| formula | symmetry | theory | E_mix (ref. CaPbHgO2Cl2 and CaSnHgO2Cl2, both Cm) [meV atom⁻¹] |
|---|---|---|---|
| monoclinic Ca3Sn2PbHg3O6Cl6 | Cm, no. 8 | HSE06 | -4.140 |